DFT results

Q: What does ωB97M-V//ωB97X-D3(BJ) give for gaseous S2 (name: disulfur)?
A: The adiabatic ionization energy is 9.33 eV and the adiabatic electron affinity is 1.67 eV.

Q: What does CCSD(T)//ωB97X-D3(BJ) give for gaseous CHClBrI (name: bromochloroiodomethane) (remark: not checked against measurements)?
A: The adiabatic ionization energy (the cation is rearranged) is 9.61 eV, the vertical electron affinity is 0.29 eV, the adiabatic electron affinity (the anion is in loosely held pieces) is 1.48 eV and the anion vertical detachment energy (the anion is in loosely held pieces) is 3.38 eV.

Task: estimate the B2GP-PLYP-D3(BJ)//ωB97X-D3(BJ) result for gaseous OsO2 (name: osmium dioxide) (remark: not checked against measurements).
Answer: adiabatic ionization energy 9.78 eV, vertical electron affinity 2.56 eV and adiabatic electron affinity 2.82 eV

Task: estimate the ωB97M-V//ωB97X-D3(BJ) result for gaseous Mg(NEt2) (name: (diethylamido)magnesium) (remark: not checked against measurements).
Answer: adiabatic ionization energy (the cation is rearranged) 6.45 eV

Task: estimate the B2GP-PLYP-D3(BJ)//ωB97X-D3(BJ) result for gaseous AlMeBr (name: bromo(methyl)aluminium).
Answer: adiabatic ionization energy 6.81 eV

Q: What does ωB97M-V//ωB97X-D3(BJ) give for gaseous CH3CH2CH(CH3)NHC(CH3)CH2CH3 (remark: not checked against measurements)?
A: The adiabatic ionization energy is 4.61 eV.

Task: estimate the PBE0-D3(BJ)//ωB97X-D3(BJ) result for gaseous ZrClBr (name: bromochlorozirconium) (remark: not checked against measurements).
Answer: adiabatic ionization energy 7.17 eV and vertical electron affinity 1.25 eV

Q: What does PBE0-D3(BJ)//ωB97X-D3(BJ) give for gaseous CHFI (name: fluoroiodomethyl radical)?
A: The adiabatic ionization energy is 8.17 eV.

Q: What does CCSD(T)//ωB97X-D3(BJ) give for gaseous GeCl3Br (name: bromotrichlorogermane) (remark: not checked against measurements)?
A: The adiabatic ionization energy is 10.93 eV, the vertical electron affinity is 0.76 eV, the adiabatic electron affinity is 1.92 eV and the anion vertical detachment energy is 3.42 eV.

Q: What does ωB97M-V//ωB97X-D3(BJ) give for gaseous LaCl2(OMe2) (name: dichloro(dimethyl ether)lanthanum) (remark: not checked against measurements)?
A: The adiabatic ionization energy is 4.97 eV.

Task: estimate the CCSD(T)//ωB97X-D3(BJ) result for gaseous Ir(NO) (name: nitrosyliridium) (remark: not checked against measurements; includes a large, rough spin-orbit shift; spin-contaminated).
Answer: adiabatic ionization energy 8.34 eV

Task: estimate the PBE0-D3(BJ)//ωB97X-D3(BJ) result for gaseous MnCl(CO)3 (name: tricarbonylchloromanganese) (remark: not checked against measurements).
Answer: adiabatic ionization energy 7.18 eV, vertical electron affinity 1.85 eV and adiabatic electron affinity 2.16 eV